Simulation summary

When ordered Cs₀.₅Rb₀.₅Br [P4/mmm] is calculated with PBE, the electron band mass is 0.33 m_0.
We ran PBEsol+D3(BJ) on SnSi7C8 [P3m1] and found that its electron band mass is 0.38 m_0.
We ran PBEsol on MgO [Fm-3m] (+2% uniaxial strain along [111]) and found that its electron band mass is 0.34 m_0.
We ran vdW-DF-cx on ordered AlAs₀.₅Sb₀.₅ [P-4m2] and found that its electron band mass is 0.13 m_0.
When ordered Ga₀.₅Al₀.₅P [Pmc2₁] (+1.2% strain applied along the [001] axis) is calculated with PBE+D3(BJ), the electron band mass is 0.28 m_0.
When ordered Ga₀.₅Al₀.₅N [Pmn2₁] (uniaxially strained by +2.4% along [100], zero transverse strain) is calculated with PBE, the electron band mass is 0.23 m_0.
We ran mBJ on the indium scandium oxide InScO₃ [Cm] and found that its electron band mass is 0.54 m_0.
We ran GLLB-SC on a 2D slab of In₈SSe₃Te₄ (biaxial strain ε_∥ = +3%) and found that its electron band mass is 0.21 m_0.
When GeHfO₄ [R-3m] is calculated with PBEsol, the electron band mass is 0.37 m_0.
We ran LDA on ordered SnS₀.₅Se₀.₅ [P2₁/m] and found that its electron band mass is 0.19 m_0.
We ran optB88-vdW on lithium formate monohydrate (LiCH₃O₃) (-0.5% isotropic strain within the (001) plane) and found that its electron band mass is 2.98 m_0.
When B₂Te₅ [I4/m] is calculated with revPBE, the electron band mass is 0.37 m_0.
When hexagonal diamond Si [P63/mmc] (+1% biaxial strain in the (10-10) plane) is calculated with PBE, the electron band mass is 0.28 m_0. When unstrained Si (phase not stated) is measured, the electron mass is 0.19 m_e (lowest value of the anisotropic mass).
We ran PBE on ordered Hf₀.₂₅Zr₀.₇₅O₂ [R-3m] and found that its electron band mass is 0.89 m_0.
When GeH₂Mg₂O₅ [Imm2] (sheared by +4.5% between the [010] and [001] axes) is calculated with PBEsol (remark: doubtful: the cell may not be fully relaxed), the electron band mass is 0.44 m_0.
When BaO₆SnSrZr [P4₂/m] is calculated with r2SCAN, the electron band mass is 0.50 m_0.
When GeN₈Si₃Sn₂ [Pm] is calculated with PBEsol, the electron band mass is 0.32 m_0.
We ran PBE+D3(BJ) on Al2SeS [P-6m2] and found that its electron band mass is 0.50 m_0.
We ran PBE on GeHgSe₂ [Pmn2₁] (+2.4% isotropic strain within the (001) plane) (remark: doubtful: it relaxed to a cell whose proportions differ from the given one's by over 8%) and found that its electron band mass is 0.37 m_0.
We ran PBE+D3 on B₂NP [P-4m2] and found that its electron band mass is 0.30 m_0.
We ran PBE on YScTa2O8 [P2] (+1.6% biaxial strain in the (001) plane) (remark: doubtful) and found that its electron band mass is 2.08 m_0.
We ran revPBE on MgY2Te4 [P-6m2] (-1% biaxial strain in the (0001) plane) and found that its electron band mass is 1.03 m_0.
When the lithium tantalum oxide Li₅TaO₅ [C2/m] is calculated with rSCAN (remark: doubtful), the electron band mass is 0.96 m_0.
When Pb2Sn2S3Se [R3m] (+5.4% shear strain between [0001] and [1-100]) is calculated with PBE, the electron band mass is 0.29 m_0.
When 10H-CSi [P3m1] (under 5 GPa pressure) is calculated with r2SCAN, the electron band mass is 0.46 m_0. Experiment gives CSi (phase not stated) at ambient pressure an electron mass of 0.6 m_e.
We ran PBE+D3(BJ)+SOC on the rubidium tin bromide RbSnBr₃ [Pm-3m] (-1% isotropic strain within the (111) plane) (remark: doubtful: the gap is so narrow that the bands may be inverted) and found that its electron band mass is 0.06 m_0.
We ran PBE on the calcium silver zirconium telluride CaAg₂ZrTe₄ [Cmm2] and found that its electron band mass is 0.51 m_0.
We ran PBE on the calcium lead zirconium oxide Ca₂PbZrO₆ [Fm-3m] (remark: doubtful) and found that its electron band mass is 0.37 m_0.
When AsI₃ [R-3] (-0.8% strain applied along the [1-100] axis) is calculated with rev-vdW-DF2, the electron band mass is 0.45 m_0.
When AlB₅N₆ [R3] (under 2 GPa pressure) is calculated with GFN1-xTB (tight binding) (remark: doubtful), the electron band mass is 2.15 m_0.
When Cd3MnTe4 [Pmm2] (+1.5% biaxial strain in the (001) plane) is calculated with r2SCAN, the electron band mass is 0.14 m_0.
When YSc4GaN6 [Cmmm] is calculated with r2SCAN, the electron band mass is 0.30 m_0.